Relaxed structures from a DFT study of interstitial H in amorphous In-Si oxide (In:Si = 14:1)

They can include metastable forms and reference structures, such as a clean host or a free molecule. Learned potentials proposed many of the starting structures, and made any amorphous part.

A periodic cell (HIn56O92Si4, charge +1), relaxed in r2SCAN:
153
Lattice="12.577 0 0 0 12.577 0 0 0 12.577" pbc="T T T"
In 10.971 0.427 0.004
Si 6.37 4.698 0.004
In 0.229 3.532 0.187
O 1.134 8.775 0.353
In 3.268 9 0.404
In 4.154 12.228 0.419
O 7.235 1.701 0.624
O 4.98 4.162 0.648
O 3.224 6.719 0.568
O 7.737 8.651 0.647
In 9.035 2.835 0.695
O 2.224 3.384 0.656
O 7.39 11.396 0.671
O 12.332 11.48 0.751
O 7.686 4.496 0.883
In 1.07 6.712 0.857
O 11.399 7.349 0.881
In 11.67 9.462 0.934
O 2.488 11.004 0.878
O 12.178 1.781 1.019
O 4.246 1.651 1.097
O 0.271 4.997 1.712
In 6.03 9.97 1.69
O 9.759 0.912 1.775
In 10.741 5.504 1.783
O 9.876 10.305 1.915
In 4.257 5.609 2.012
O 4.352 8.727 2.21
O 8.981 6.465 2.327
O 5.063 11.824 2.3
In 5.964 1.571 2.359
In 8.464 11.967 2.362
In 2.699 2.366 2.482
O 9.797 3.709 2.486
In 8.826 8.464 2.481
In 1.05 11.405 2.494
In 11.226 2.02 2.949
O 12.434 9.584 2.914
O 1.517 7.114 3.034
In 7.832 4.912 3.061
O 2.149 0.453 3.166
O 5.869 6.252 3.238
O 3.199 4.332 3.263
O 7.478 9.942 3.256
O 6.571 3.322 3.431
O 0.61 2.787 3.57
O 12.031 12.504 3.587
O 7.256 0.464 3.674
In 1.164 4.909 3.684
In 2.999 8.486 3.724
In 10.867 10.659 3.92
O 4.375 1.626 3.981
O 11.715 5.782 3.974
In 12.229 7.821 4.101
O 2.275 10.365 4.074
In 3.86 12.046 4.086
O 10.117 8.497 4.22
Si 5.564 6.602 4.824
O 9.294 11.79 4.802
In 0.763 0.997 4.932
O 10.232 2.471 4.863
O 8.574 5.558 5.002
O 3.99 7.118 4.957
In 8.473 1.358 5.099
In 5.205 3.198 5.069
In 7.265 10.692 5.207
O 5.096 10.787 5.203
In 10.588 5.013 5.534
O 6.526 7.705 5.529
O 5.759 5.191 5.647
O 0.928 8.122 5.75
O 1.734 5.259 5.756
In 8.773 7.659 5.836
O 11.836 10.408 5.762
O 2.388 12.322 5.866
O 1.699 2.556 6.049
In 1.385 10.373 6.147
O 7.013 2.465 6.219
O 12.034 0.72 6.597
O 12.177 3.994 6.6
O 8.576 9.587 6.588
Si 1.225 3.989 6.654
In 7.556 4.557 6.712
O 10.63 6.873 6.737
In 2.669 7.023 6.723
In 10.547 11.788 6.69
O 4.271 3.042 6.913
In 10.776 2.387 6.989
O 6.977 11.701 6.98
In 3.093 1.357 7.056
O 3.069 9.281 7.104
O 9.177 0.901 7.185
O 9.564 4.186 7.206
In 4.706 10.788 7.266
In 12.24 8.022 7.536
O 7.927 6.612 7.616
O 4.773 0.325 7.863
In 6.829 1.002 7.878
O 4.224 6.274 7.916
In 5.999 7.328 7.956
O 0.513 9.971 8.101
O 1.821 4.125 8.164
O 5.992 9.415 8.242
O 1.417 7.17 8.486
In 7.967 10.414 8.473
In 4.148 4.192 8.644
O 6.396 4.384 8.551
O 2.043 0.751 8.733
In 9.671 6.14 8.691
O 10.118 11.251 8.697
O 11.031 2.053 9.058
In 2.245 9.239 9.191
O 11.121 8.259 9.251
O 3.806 10.784 9.36
O 7.504 2.149 9.53
O 11.443 5.446 9.544
O 7.606 12.257 9.536
In 9.536 0.622 9.62
In 0.433 1.529 9.605
Si 7.311 3.739 9.744
In 1.075 5.33 9.744
In 3.859 0.359 9.837
O 8.765 4.422 9.794
In 11.643 10.275 9.791
O 4.238 2.475 9.984
O 5.843 7.424 10.1
In 5.334 9.662 10.364
In 10.658 3.715 10.48
O 3.192 4.942 10.459
O 7.569 9.552 10.49
O 0.36 3.335 10.665
O 9.229 6.856 10.711
O 12.145 12.495 10.688
O 3.404 8.456 10.835
O 0.945 9.929 10.762
O 6.491 4.025 11.122
In 4.205 6.554 11.153
In 11.208 7.211 11.167
O 5.31 12.462 11.274
In 7.479 7.492 11.446
O 9.795 2.011 11.458
O 0.549 6.378 11.45
O 9.385 12.081 11.531
In 7.266 0.34 11.627
O 2.626 0.595 11.592
O 10.721 9.443 11.64
In 1.225 11.699 11.816
In 3.68 2.885 11.907
H 1.045 9.058 11.929
In 8.775 10.181 12.115
O 5.003 10.012 12.415
O 10.759 4.351 12.518
O 6.027 6.295 12.454

A periodic cell (HIn56O92Si4, charge +1), relaxed in HSE06:
153
Lattice="12.577 0 0 0 12.577 0 0 0 12.577" pbc="T T T"
In 10.969 0.428 0.002
In 0.217 3.532 0.187
O 1.139 8.78 0.349
In 3.273 9.015 0.395
In 4.15 12.23 0.439
O 2.204 3.322 0.639
O 4.971 4.168 0.602
O 3.231 6.721 0.57
O 7.766 8.64 0.628
O 7.253 1.663 0.654
In 9.031 2.819 0.701
O 7.408 11.368 0.678
In 1.069 6.72 0.845
O 12.336 11.484 0.763
O 7.669 4.47 0.891
O 11.401 7.359 0.871
In 11.666 9.471 0.944
O 2.486 11.004 0.889
O 12.139 1.801 1.015
O 4.252 1.649 1.131
O 0.265 5.011 1.696
In 6.03 9.976 1.69
O 9.767 0.894 1.775
In 10.731 5.507 1.759
O 9.88 10.296 1.949
In 4.247 5.574 1.992
O 4.343 8.755 2.196
O 8.978 6.461 2.332
O 5.062 11.819 2.304
In 5.977 1.563 2.38
In 8.476 11.959 2.355
In 2.689 2.357 2.486
O 9.801 3.709 2.467
In 8.825 8.461 2.484
In 1.052 11.401 2.509
In 11.218 2.009 2.95
O 12.43 9.586 2.918
O 1.506 7.128 3.022
In 7.843 4.896 3.063
O 2.16 0.446 3.171
O 3.145 4.332 3.208
O 5.829 6.227 3.233
O 7.465 9.922 3.259
O 6.574 3.317 3.436
O 0.602 2.777 3.566
O 12.048 12.494 3.598
O 7.285 0.45 3.671
In 1.14 4.902 3.67
In 3.002 8.473 3.7
In 10.872 10.653 3.938
O 4.394 1.616 3.994
O 11.717 5.792 3.981
In 12.236 7.823 4.096
O 2.286 10.346 4.084
In 3.862 12.046 4.093
O 10.117 8.485 4.227
O 10.227 2.41 4.846
Si 5.539 6.567 4.821
O 9.303 11.759 4.834
In 0.762 1.003 4.934
O 8.581 5.561 5.003
O 3.973 7.112 4.952
In 8.487 1.316 5.118
In 5.247 3.145 5.102
In 7.268 10.694 5.211
O 5.108 10.828 5.229
O 6.504 7.657 5.536
In 10.599 5.067 5.56
O 5.757 5.151 5.626
O 1.724 5.259 5.736
In 8.757 7.652 5.841
O 0.904 8.12 5.762
O 11.847 10.44 5.77
O 2.376 12.327 5.871
O 1.702 2.56 6.052
In 1.387 10.366 6.145
O 7.035 2.45 6.223
O 12.047 0.751 6.6
Si 1.22 3.995 6.641
O 12.173 3.994 6.573
O 8.507 9.554 6.595
In 7.56 4.562 6.708
In 2.663 7.02 6.722
In 10.583 11.821 6.705
O 10.617 6.895 6.77
O 4.276 3.015 6.932
In 10.772 2.399 6.976
O 7 11.722 6.977
In 3.071 1.353 7.074
O 3.061 9.298 7.115
O 9.204 0.899 7.183
O 9.564 4.186 7.179
In 4.696 10.791 7.277
O 7.919 6.603 7.619
In 12.25 8.027 7.555
O 4.762 0.319 7.877
In 6.812 0.999 7.878
O 4.244 6.275 7.868
In 5.999 7.348 7.938
O 1.803 4.151 8.149
O 0.517 9.975 8.1
O 5.985 9.429 8.24
O 1.426 7.183 8.48
In 7.956 10.438 8.468
In 4.144 4.199 8.637
O 6.398 4.384 8.551
In 9.663 6.145 8.698
O 10.125 11.263 8.699
O 2.043 0.79 8.765
O 11.021 2.056 9.054
In 2.243 9.26 9.194
O 11.159 8.279 9.273
O 3.818 10.79 9.375
O 7.556 2.163 9.455
O 11.436 5.452 9.543
In 9.513 0.642 9.616
In 0.412 1.539 9.614
O 7.599 12.27 9.551
Si 7.332 3.735 9.722
In 1.071 5.344 9.739
O 8.774 4.438 9.784
In 11.651 10.286 9.792
In 3.862 0.365 9.851
O 4.209 2.49 10.004
O 5.834 7.448 10.089
O 3.188 4.999 10.402
In 5.328 9.645 10.359
In 10.658 3.722 10.481
O 7.565 9.566 10.48
O 0.342 3.341 10.666
O 9.235 6.89 10.694
O 12.157 12.515 10.713
O 3.4 8.463 10.84
O 0.95 9.958 10.757
O 6.538 3.96 11.123
In 4.204 6.566 11.15
In 11.211 7.223 11.164
O 5.304 12.53 11.313
O 0.544 6.389 11.444
In 7.481 7.502 11.424
O 9.789 2.022 11.462
O 9.379 12.087 11.536
O 2.641 0.568 11.609
In 7.269 0.305 11.662
O 10.729 9.463 11.651
In 1.222 11.701 11.834
In 3.686 2.828 11.934
H 1.048 9.056 11.942
In 8.781 10.172 12.094
O 6.052 6.266 12.389
O 5.011 10.021 12.407
O 10.763 4.364 12.507
Si 6.38 4.675 12.554

A periodic cell (HIn56O92Si4, charge +1), relaxed in r2SCAN:
153
Lattice="12.577 0 0 0 12.577 0 0 0 12.577" pbc="T T T"
In 10.984 0.451 0.01
In 0.283 3.642 0.173
In 3.193 9.069 0.301
In 4.162 12.245 0.436
O 5.009 4.132 0.568
O 3.331 6.657 0.575
O 7.795 8.575 0.566
O 7.179 1.551 0.693
O 2.266 3.441 0.683
O 7.417 11.302 0.663
In 8.92 2.683 0.799
O 1.251 8.743 0.805
In 11.84 9.437 0.816
O 12.344 11.526 0.762
O 7.694 4.411 0.894
In 1.193 6.721 0.94
O 2.492 11.092 0.864
O 12.123 1.91 0.968
O 11.31 7.37 0.989
O 4.206 1.652 1.141
In 6.027 9.929 1.653
O 9.771 0.857 1.802
O 0.305 5.018 1.759
O 9.909 10.277 1.834
In 10.769 5.481 1.908
In 4.262 5.469 2.001
O 4.331 8.773 2.122
O 8.962 6.421 2.341
O 5.09 11.82 2.307
In 5.911 1.502 2.418
O 9.854 3.647 2.418
In 8.903 8.44 2.401
In 8.461 11.905 2.374
In 2.654 2.33 2.494
In 1.055 11.352 2.499
In 11.261 2.004 2.939
O 12.399 9.588 2.932
In 7.743 4.938 3.05
O 2.134 0.414 3.183
O 5.835 6.258 3.215
O 1.548 7.013 3.158
O 7.5 9.909 3.215
O 3.26 4.249 3.349
O 6.482 3.343 3.378
O 0.639 2.772 3.572
In 3.004 8.468 3.624
O 12.024 12.526 3.581
O 7.276 0.46 3.675
In 1.193 4.886 3.739
In 10.861 10.649 3.885
O 4.352 1.573 4.033
O 11.7 5.755 3.993
In 12.231 7.81 4.084
O 2.281 10.332 4.077
In 3.85 12.002 4.092
O 10.108 8.46 4.209
O 9.291 11.767 4.748
Si 5.539 6.629 4.804
In 0.765 0.963 4.947
O 10.236 2.562 4.864
In 5.104 3.251 5.014
O 8.546 5.504 4.992
O 3.981 7.165 4.952
In 8.481 1.387 5.068
In 7.271 10.662 5.188
O 5.106 10.764 5.205
In 10.543 4.925 5.497
O 6.532 7.714 5.496
O 5.724 5.215 5.625
O 11.821 10.413 5.747
O 1.722 5.25 5.801
In 8.778 7.65 5.82
O 0.886 8.121 5.766
O 2.386 12.3 5.878
O 1.666 2.553 6.068
In 1.37 10.352 6.145
O 6.974 2.488 6.155
O 12.02 0.712 6.593
O 12.147 3.994 6.636
O 8.584 9.588 6.574
Si 1.198 3.982 6.691
In 7.493 4.538 6.688
O 10.624 6.812 6.733
In 2.636 7.064 6.722
In 10.524 11.777 6.669
O 4.256 3.071 6.9
In 3.098 1.366 7.035
In 10.771 2.365 7.001
O 7 11.705 6.956
O 9.169 0.908 7.082
O 3.047 9.286 7.135
O 9.516 4.17 7.248
In 4.7 10.793 7.263
In 12.177 8.049 7.511
O 7.905 6.592 7.581
O 4.776 0.34 7.838
In 6.825 1.015 7.808
O 4.205 6.294 7.888
In 5.986 7.354 7.904
O 0.472 9.953 8.094
O 1.79 4.105 8.2
O 6.011 9.435 8.214
O 1.33 7.196 8.492
In 7.992 10.452 8.466
In 4.143 4.21 8.636
O 6.41 4.405 8.603
In 9.668 5.983 8.578
O 2.03 0.752 8.705
O 10.107 11.394 8.71
O 10.774 8.683 8.932
O 11.015 2.081 9.081
In 2.212 9.28 9.223
O 7.77 2.232 9.268
O 3.83 10.807 9.356
O 7.533 12.312 9.539
In 9.471 0.693 9.633
In 0.458 1.569 9.613
O 11.457 5.514 9.572
H 10.179 8.236 9.588
Si 7.383 3.727 9.728
In 3.845 0.374 9.815
In 1.116 5.386 9.754
In 11.682 10.434 9.817
O 8.76 4.551 9.948
O 4.223 2.492 9.955
O 5.862 7.466 10.052
In 5.346 9.649 10.332
O 3.21 4.983 10.426
In 10.677 3.706 10.499
O 9.38 7.136 10.476
O 7.608 9.605 10.474
O 12.138 -0.001 10.716
O 0.347 3.37 10.665
O 0.97 10.056 10.738
O 3.42 8.435 10.797
O 6.591 3.72 11.15
In 4.259 6.552 11.167
O 5.265 0 11.301
In 7.551 7.504 11.319
O 0.629 6.32 11.544
In 11.146 6.717 11.505
O 9.372 12.128 11.53
O 2.6 0.703 11.564
O 9.789 2.105 11.551
O 10.789 9.47 11.583
In 7.241 0.206 11.672
In 1.241 11.758 11.827
In 3.67 2.823 11.904
In 8.88 10.154 12.126
O 6.181 6.167 12.242
O 10.879 4.724 12.392
O 4.987 10.057 12.368
Si 6.429 4.582 12.508

A periodic cell (HIn56O92Si4, charge +1), relaxed in HSE06:
153
Lattice="12.577 0 0 0 12.577 0 0 0 12.577" pbc="T T T"
In 10.978 0.452 0.016
In 0.269 3.637 0.17
In 3.187 9.082 0.302
In 4.151 12.248 0.448
O 5.001 4.144 0.538
O 7.836 8.571 0.543
O 3.333 6.657 0.568
O 7.194 1.533 0.72
O 2.24 3.377 0.656
O 1.235 8.736 0.745
O 7.421 11.29 0.667
In 8.919 2.681 0.807
In 11.832 9.44 0.821
O 12.345 11.531 0.775
O 7.674 4.401 0.907
In 1.194 6.726 0.916
O 2.486 11.09 0.879
O 12.093 1.922 0.968
O 11.29 7.375 0.954
O 4.215 1.65 1.169
O 0.298 5.037 1.735
In 6.011 9.952 1.664
O 9.773 0.853 1.806
In 10.759 5.492 1.896
O 9.906 10.282 1.879
In 4.256 5.46 1.983
O 4.318 8.79 2.118
O 5.079 11.824 2.312
In 5.925 1.494 2.434
O 9.864 3.655 2.4
O 8.956 6.426 2.358
In 8.896 8.446 2.403
In 8.468 11.903 2.361
In 2.647 2.334 2.494
In 1.052 11.363 2.512
In 11.255 2.008 2.938
O 12.4 9.592 2.927
In 7.741 4.936 3.057
O 1.532 7.036 3.14
O 2.144 0.421 3.189
O 5.809 6.224 3.219
O 7.481 9.901 3.217
O 3.196 4.267 3.274
O 6.518 3.317 3.403
O 0.628 2.775 3.568
In 3.002 8.46 3.618
O 12.036 12.529 3.589
O 7.301 0.441 3.679
In 1.175 4.896 3.715
In 10.866 10.65 3.893
O 4.376 1.57 4.041
O 11.695 5.767 3.985
In 12.232 7.817 4.08
O 2.29 10.324 4.082
In 3.846 12.009 4.102
O 10.108 8.454 4.213
Si 5.515 6.583 4.81
O 9.306 11.748 4.784
In 0.766 0.978 4.944
O 10.224 2.538 4.853
O 3.965 7.146 4.942
O 8.551 5.506 4.998
In 8.497 1.359 5.081
In 5.182 3.173 5.07
In 7.278 10.68 5.187
O 5.117 10.809 5.228
In 10.551 4.955 5.503
O 6.507 7.657 5.514
O 5.723 5.163 5.611
O 11.837 10.452 5.742
O 1.709 5.253 5.777
In 8.768 7.639 5.821
O 0.874 8.121 5.766
O 2.373 12.308 5.883
O 1.674 2.557 6.065
In 1.373 10.347 6.14
O 7.005 2.474 6.18
O 12.031 0.748 6.592
O 12.144 3.992 6.606
O 8.513 9.55 6.576
Si 1.194 3.987 6.671
In 7.503 4.547 6.696
O 10.618 6.826 6.749
In 2.636 7.057 6.721
In 10.563 11.813 6.675
O 4.259 3.042 6.923
In 10.767 2.38 6.993
O 7.022 11.724 6.955
O 9.195 0.911 7.085
In 3.076 1.361 7.057
O 3.043 9.298 7.14
O 9.524 4.181 7.231
In 4.695 10.799 7.271
In 12.193 8.042 7.518
O 7.902 6.582 7.591
In 6.82 1.007 7.824
O 4.233 6.296 7.84
O 4.77 0.34 7.852
In 5.991 7.375 7.892
O 0.477 9.945 8.083
O 1.776 4.125 8.178
O 6 9.448 8.216
O 1.339 7.195 8.48
In 7.976 10.464 8.454
In 4.146 4.214 8.632
O 6.415 4.383 8.601
In 9.669 5.979 8.58
O 2.032 0.784 8.74
O 10.117 11.387 8.699
O 10.836 8.66 8.974
O 11.003 2.068 9.077
In 2.219 9.3 9.217
O 7.772 2.219 9.265
O 3.844 10.815 9.362
O 7.539 12.311 9.546
In 9.468 0.68 9.632
In 0.435 1.567 9.62
O 11.448 5.496 9.57
H 10.211 8.224 9.6
Si 7.392 3.714 9.723
In 1.117 5.387 9.742
In 3.852 0.379 9.83
In 11.689 10.437 9.817
O 8.77 4.535 9.926
O 4.196 2.506 9.981
O 5.861 7.485 10.048
In 5.341 9.643 10.335
O 3.212 5.045 10.363
In 10.674 3.691 10.499
O 9.388 7.133 10.479
O 7.603 9.61 10.46
O 12.14 0.011 10.736
O 0.329 3.361 10.665
O 0.984 10.101 10.704
O 3.419 8.45 10.8
O 6.621 3.704 11.153
In 4.26 6.569 11.161
O 5.266 0.044 11.332
In 7.558 7.514 11.304
O 0.621 6.296 11.534
In 11.145 6.674 11.498
O 9.353 12.15 11.54
O 2.624 0.66 11.586
O 9.786 2.113 11.565
O 10.789 9.552 11.598
In 7.239 0.207 11.689
In 1.232 11.757 11.845
In 3.682 2.774 11.933
In 8.869 10.162 12.103
O 6.196 6.157 12.201
O 10.875 4.717 12.387
O 4.985 10.063 12.37
Si 6.433 4.579 12.495

A periodic cell (HIn56O92Si4, charge +1), relaxed in r2SCAN:
153
Lattice="12.577 0 0 0 12.577 0 0 0 12.577" pbc="T T T"
In 0.237 3.608 0.151
O 1.142 8.786 0.36
In 3.272 9.005 0.41
In 4.136 12.231 0.422
O 7.143 1.642 0.636
O 2.221 3.403 0.645
O 4.979 4.149 0.623
O 3.242 6.725 0.579
O 7.738 8.66 0.653
O 7.395 11.387 0.664
In 8.913 2.731 0.78
O 12.325 11.514 0.757
O 7.675 4.469 0.897
In 1.089 6.725 0.874
O 11.43 7.377 0.929
In 11.674 9.485 0.915
O 2.479 11.006 0.873
O 12.14 1.874 0.995
O 4.209 1.647 1.113
O 0.294 5.01 1.737
In 6.037 9.965 1.687
O 9.748 0.891 1.791
In 10.756 5.514 1.785
O 9.88 10.308 1.915
In 4.256 5.579 2.002
O 4.357 8.741 2.216
O 8.979 6.458 2.315
O 5.061 11.828 2.3
In 5.918 1.52 2.397
O 9.842 3.697 2.403
In 8.456 11.942 2.372
In 2.661 2.368 2.476
In 8.842 8.462 2.471
In 1.052 11.402 2.494
In 11.241 2.026 2.94
O 12.436 9.595 2.904
O 1.53 7.123 3.045
In 7.812 4.926 3.063
O 2.149 0.447 3.171
O 5.868 6.23 3.233
O 3.203 4.319 3.264
O 7.485 9.941 3.253
O 6.597 3.29 3.429
O 0.623 2.783 3.574
O 12.032 12.519 3.58
O 7.251 0.432 3.695
In 1.172 4.913 3.695
In 3.017 8.486 3.733
In 10.872 10.669 3.91
O 4.373 1.608 4.013
O 11.716 5.784 3.979
In 12.234 7.828 4.092
O 2.274 10.357 4.079
In 3.848 12.031 4.097
O 10.121 8.498 4.213
O 10.234 2.462 4.845
Si 5.572 6.587 4.822
O 9.303 11.783 4.813
In 0.76 0.987 4.942
O 8.581 5.552 4.993
O 3.999 7.104 4.957
In 8.484 1.341 5.101
In 5.23 3.181 5.077
In 7.262 10.694 5.201
O 5.089 10.765 5.2
In 10.6 5.015 5.545
O 6.537 7.695 5.513
O 5.779 5.176 5.642
O 11.846 10.423 5.746
O 1.742 5.254 5.758
In 8.773 7.656 5.822
O 0.923 8.109 5.754
O 2.381 12.307 5.875
O 1.712 2.55 6.041
O 7.03 2.453 6.224
In 1.377 10.351 6.152
O 12.036 0.72 6.616
O 12.191 3.98 6.603
O 8.568 9.58 6.582
Si 1.239 3.979 6.654
In 7.577 4.556 6.719
O 10.627 6.873 6.728
In 2.684 7.015 6.722
In 10.556 11.772 6.702
O 4.29 3.027 6.917
In 10.774 2.382 6.992
O 6.968 11.701 6.971
In 3.097 1.351 7.05
O 3.062 9.271 7.104
O 9.189 0.879 7.194
O 9.575 4.161 7.185
In 4.696 10.78 7.263
O 7.938 6.614 7.617
In 12.253 7.971 7.553
O 4.768 0.315 7.864
In 6.817 1.002 7.877
O 4.242 6.26 7.909
In 6.009 7.322 7.966
O 0.484 9.928 8.103
O 1.847 4.118 8.157
O 5.984 9.41 8.24
O 1.445 7.154 8.485
In 7.952 10.408 8.462
In 4.167 4.179 8.646
O 6.41 4.363 8.551
O 2.035 0.756 8.725
In 9.696 6.231 8.717
O 10.108 11.213 8.707
O 10.997 2.046 9.083
In 2.232 9.227 9.197
O 11.114 8.154 9.276
O 3.789 10.777 9.351
O 7.573 2.149 9.517
O 11.47 5.432 9.508
O 7.577 12.251 9.521
In 9.516 0.608 9.592
In 0.419 1.524 9.6
Si 7.349 3.74 9.736
In 1.097 5.32 9.738
In 3.838 0.35 9.831
O 8.784 4.458 9.764
In 11.605 10.174 9.799
O 4.261 2.457 9.988
O 5.839 7.429 10.107
In 5.322 9.667 10.363
In 10.654 3.734 10.475
O 3.217 4.927 10.457
O 7.56 9.567 10.492
O 0.377 3.336 10.637
O 9.218 6.875 10.737
O 12.13 12.526 10.71
O 3.402 8.459 10.839
O 0.927 9.931 10.756
O 6.534 3.998 11.123
In 4.199 6.555 11.158
In 11.206 6.981 11.272
O 5.283 12.429 11.266
O 0.658 6.429 11.433
In 7.469 7.509 11.46
O 9.356 12.153 11.52
In 7.231 0.309 11.614
O 2.614 0.596 11.589
O 9.816 2.127 11.571
O 10.696 9.458 11.647
In 1.207 11.7 11.804
In 3.669 2.875 11.901
H 1.048 9.038 11.936
In 8.781 10.202 12.103
O 10.954 4.741 12.344
O 6.036 6.279 12.448
O 5.008 10.004 12.418
In 10.977 0.472 12.57
Si 6.375 4.683 12.57

A periodic cell (HIn56O92Si4, charge +1), relaxed in HSE06:
153
Lattice="12.577 0 0 0 12.577 0 0 0 12.577" pbc="T T T"
In 0.226 3.622 0.15
O 1.145 8.792 0.349
In 3.276 9.024 0.398
In 4.13 12.241 0.436
O 2.2 3.355 0.624
O 4.97 4.162 0.58
O 3.252 6.731 0.585
O 7.759 8.673 0.633
O 7.156 1.616 0.671
O 7.411 11.382 0.653
In 8.901 2.725 0.807
O 12.326 11.526 0.77
O 7.653 4.458 0.917
In 1.094 6.738 0.872
O 11.429 7.392 0.912
In 11.663 9.501 0.912
O 2.477 11.009 0.877
O 12.107 1.91 0.999
O 4.212 1.652 1.143
O 0.285 5.031 1.728
In 6.04 9.978 1.67
O 9.756 0.882 1.788
In 10.747 5.528 1.78
In 4.246 5.549 1.987
O 9.883 10.31 1.952
O 4.352 8.775 2.198
O 8.973 6.465 2.325
O 5.063 11.828 2.298
In 8.465 11.942 2.35
In 5.926 1.51 2.42
O 9.847 3.71 2.396
In 2.642 2.363 2.471
In 8.839 8.471 2.47
In 1.054 11.398 2.503
In 11.237 2.019 2.943
O 12.429 9.597 2.9
O 1.522 7.138 3.037
In 7.811 4.924 3.073
O 2.16 0.441 3.174
O 3.15 4.319 3.209
O 5.833 6.202 3.235
O 7.469 9.932 3.247
O 6.608 3.28 3.441
O 0.621 2.776 3.572
O 12.052 12.511 3.587
O 7.284 0.411 3.693
In 1.151 4.909 3.686
In 3.027 8.473 3.706
In 10.877 10.67 3.92
O 4.399 1.591 4.028
O 11.718 5.798 3.99
In 12.24 7.838 4.09
O 2.284 10.337 4.083
In 3.849 12.028 4.099
O 10.12 8.488 4.218
O 10.234 2.383 4.828
Si 5.546 6.545 4.828
In 0.764 0.988 4.942
O 3.982 7.093 4.95
O 9.32 11.754 4.855
O 8.587 5.563 4.998
In 8.501 1.288 5.13
In 5.278 3.119 5.115
In 7.261 10.705 5.193
O 5.095 10.799 5.222
O 6.508 7.639 5.534
O 5.778 5.129 5.627
In 10.611 5.063 5.572
O 1.738 5.248 5.742
O 11.866 10.449 5.741
In 8.757 7.646 5.823
O 0.902 8.098 5.766
O 2.372 12.304 5.88
O 1.717 2.548 6.043
In 1.379 10.335 6.147
O 7.057 2.426 6.24
O 12.057 0.74 6.619
Si 1.237 3.979 6.642
O 12.191 3.977 6.577
O 8.49 9.544 6.578
In 7.587 4.559 6.723
In 2.68 7.007 6.721
In 10.603 11.792 6.712
O 10.614 6.89 6.759
O 4.298 2.991 6.938
In 10.781 2.384 6.978
O 6.996 11.733 6.952
In 3.076 1.34 7.068
O 9.576 4.136 7.137
O 3.048 9.285 7.116
O 9.23 0.867 7.211
In 4.678 10.781 7.267
O 7.938 6.606 7.629
In 12.265 7.954 7.574
O 4.756 0.302 7.879
In 6.795 0.998 7.888
O 4.267 6.258 7.861
In 6.012 7.34 7.945
O 1.834 4.132 8.144
O 0.474 9.906 8.102
O 5.971 9.424 8.231
In 7.933 10.428 8.438
O 6.416 4.347 8.548
O 1.456 7.153 8.48
In 4.17 4.181 8.638
In 9.694 6.268 8.743
O 10.122 11.196 8.698
O 2.034 0.788 8.755
O 10.991 2.041 9.084
In 2.226 9.245 9.202
O 11.137 8.126 9.302
O 3.795 10.779 9.365
O 7.594 2.147 9.493
O 11.461 5.424 9.507
O 7.571 12.252 9.516
In 9.51 0.595 9.556
In 0.41 1.542 9.616
Si 7.369 3.733 9.723
O 8.796 4.463 9.733
In 1.104 5.322 9.735
In 3.838 0.354 9.847
In 11.597 10.136 9.799
O 4.233 2.47 10.007
O 5.832 7.452 10.096
O 3.225 4.975 10.405
In 5.315 9.649 10.351
In 10.646 3.73 10.472
O 7.555 9.575 10.468
O 0.362 3.348 10.642
O 9.22 6.894 10.747
O 0.92 9.961 10.744
O 12.146 0.002 10.751
O 3.394 8.462 10.841
O 6.582 3.967 11.126
In 4.199 6.567 11.157
In 11.208 6.902 11.296
O 5.281 12.5 11.3
O 0.667 6.409 11.44
In 7.468 7.528 11.446
O 9.341 12.196 11.504
In 7.234 0.32 11.623
O 2.626 0.569 11.603
O 9.817 2.171 11.608
O 10.685 9.532 11.657
In 1.195 11.705 11.818
In 3.675 2.833 11.924
H 1.047 9.032 11.939
In 8.77 10.223 12.062
O 10.962 4.788 12.327
O 6.056 6.268 12.4
O 5.013 10.013 12.399
In 10.976 0.497 12.563
Si 6.384 4.677 12.552
